Compound & Space group & Theory & Calculated band gap E$_g$ [eV] \\
\hline
Pa2OsAs & R-3m & r2SCAN & 0.00 \\
Tl$_2$CdSiSe$_4$ & I$\bar{4}$2m, #121 & HSE06 & 1.26 \\